| formula | symmetry | system | functional | remark | result |
|---|---|---|---|---|---|
| m-ZrO2 | - | substitutional Mn impurity at the Zr site, charge 0, spin 3/2, about C1 symmetry, nucleus: O with 1 Mn at 1.85 Å and 2 Zr at 2.10 Å, 1.85 Å from the atom with the most spin | DFT-HSE06 | - | isotropic ¹⁷O hyperfine coupling a 0.81 MHz; axial ¹⁷O hyperfine coupling b (A∥ = a + 2b) 6.27 MHz; quadrupole coupling eQVzz/h of ¹⁷O -5.42 MHz; field-gradient asymmetry η 0.36; net spin on the atom (in its Voronoi cell) -0.049 electrons; net s spin on the atom (in its PAW sphere) -0.001 electrons |
| α-Al2O3 | R-3c | C on O's site next to Si on Al's site, charge +1, spin 1, about C1 symmetry, nucleus: O with 4 Al at 1.85 to 2.03 Å, 2.58 Å from the atom with the most spin | DFT-HSE06 | - | isotropic ¹⁷O hyperfine coupling a -18.0 MHz; axial ¹⁷O hyperfine coupling b (A∥ = a + 2b) -5.82 MHz; quadrupole coupling eQVzz/h of ¹⁷O 2.58 MHz; field-gradient asymmetry η 0.29; net spin on the atom (in its Voronoi cell) 0.070 electrons; net s spin on the atom (in its PAW sphere) 0.005 electrons |
| m-HfO2 | - | substitutional Sn impurity at the Hf site neighboring a substitutional S impurity at the O site, charge -1, spin 1/2, on the O site with 3 Hf at a mean 2.08 Å, about C1 symmetry, nucleus: O with 3 Hf at 2.11 to 2.19 Å, 2.46 Å from the atom with the most spin | r2SCAN on HSE06 geometries | this charge is never the stable one; in a test radical the isotropic part was over 25% off the all-electron value | isotropic ¹⁷O hyperfine coupling a -34.9 MHz; axial ¹⁷O hyperfine coupling b (A∥ = a + 2b) -4.26 MHz |